DFT results

[GGA-PBEsol] Mn diffusion along the coincidence interface of Ru(0001) with Ti-terminated TiN(111), 16:13 coincidence cell, rotation angle 13.9°, TiN strained by 0.3% and 0.3% (remark: the same calculation in r2SCAN missed its lab check; an idealized interface): vacancy-mediated migration barrier of substitutional Mn on Ru sites along [2-1-10], as an Mn–vacancy pair = 2.57 eV, vacancy-mediated migration barrier of substitutional Mn on Ru sites along [01-10], as an Mn–vacancy pair = 2.57 eV, barrier to manganese migration by an interstitial or interstitialcy mechanism along [2-1-10] = 1.56 eV, barrier to manganese migration by an interstitial or interstitialcy mechanism along [01-10] = 1.56 eV